Ti4AuAsC2 (P-6m2) | MACE-MPA-0 (machine-learned potential) | C44: 49.84 GPa | isotropic Poisson ratio (VRH): 0.329 | vL (polycrystal): 5.396 km/s | transverse acoustic velocity vT in polycrystalline form: 2.725 km/s | Debye temperature ΘD from the average sound velocity: 380.7 K
Zn2NiSi (P6_3/mmc) | DFT-PBEsol | room-temperature resistivity: 11.0 uOhm cm
MnInAl2 (I4/mmm) | DFT-HSE06 | C13: 32.42 GPa | C33: 119.3 GPa | C44: 19.73 GPa | largest on-site spin moment: 4.273 μB | isotropic Poisson ratio (VRH): 0.299 | vL (polycrystal): 4.508 km/s
Na2Cs (P6_3/mmc) | DFT-PBEsol | cell volume per atom: 53.9 Å^3/atom